Simulation summary

compound & space group & system & method & average nearest-neighbor distance ⟨d$_{NN}$⟩ [Å] & shortest Pd nearest-neighbour distance [Å] & longest Pd–neighbour distance in the first coordination sphere [Å] \\
\hline
Ni$_{3}$PdGeSi$_{3}$ & R3 & +2% uniaxial strain along [11-20], other dimensions held & DFT-r2SCAN & 2.390 & 2.491 & 2.924 \\